Simulation summary

Formula, Theory, Shortest W-W distance [Å]
Σ17 (223)[1-10] symmetric tilt grain boundary in bcc W, r2SCAN, 2.47